First-principles data

[r²SCAN] trigonal Fe6Ga2Al [P-3m1, No. 164]: E_f = -0.08 eV/atom
[harmonic phonons in HSE06 (as a correction to r²SCAN's)] moganite (silica) [C2/c, No. 15]: HSE06-calculated single-axis √⟨u²⟩ of O at T = 298 K = 0.116 Å, O-projected mean phonon frequency ⟨ω⟩ from HSE06 = 543 1/cm
[HSE06] α-hafnium oxide phosphate: calculated minimum vertical gap between the valence and conduction bands = 6.97 eV
[r²SCAN] orthorhombic SrMgAg2 [Pna2_1, No. 33]: E_f = -0.23 eV/atom
[r²SCAN] orthorhombic Nd2Cu2Hg [Cmmm, No. 65]: modulus of rigidity = 18 GPa, Young's modulus = 51 GPa
[HSE06] monoclinic ordered Mg0.125Zn0.875O [Cm, No. 8]: cell volume per atom = 11.9 Å^3/atom
[r²SCAN] stannite CuZn2GaSe4 [I-42m]: r2SCAN phonon thermal conductivity in the a direction at room temperature from Boltzmann transport theory = 9.13 W/(m·K), lattice thermal conductivity along the b axis at room temperature (BTE, r2SCAN) = 9.13 W/(m·K), lattice thermal conductivity along [001] at room temperature obtained by solving the BTE with r2SCAN force constants = 9.93 W/(m·K), phonon MFP at 50% of cumulative κL at room temperature from the Boltzmann transport equation with r2SCAN = 143.3 nm, directionally averaged lattice thermal conductivity κl at room temperature for a monoisotopic composition (Peierls–Boltzmann equation, r2SCAN) = 9.56 W/(m·K), four-phonon scattering fraction for heat-carrying modes at room temperature from the Boltzmann transport equation with r2SCAN = 13.2 %
[r²SCAN] YSc2 [R-3m]: modulus of rigidity = 31 GPa, Young's modulus = 77 GPa